DFT results

According to PBE0-D3(BJ), gaseous Zr(NHiPr)(NMe2)3 has a shortest centre–ligand Zr–N bond length of 2.041 Å, a maximum centre–ligand Zr–N bond distance of 2.064 Å, an IAO charge on the central Zr of 1.39 e and a net atomic charge of the central zirconium atom by Bader partitioning of 2.40 e.
At the PBE0-D3(BJ) level, gaseous Zr(NEt2)4 shows a shortest centre–ligand Zr–N bond length of 2.055 Å, a maximum centre–ligand Zr–N bond distance of 2.067 Å, an IAO charge on the central Zr of 1.35 e and a net atomic charge of the central zirconium atom by Bader partitioning of 2.39 e.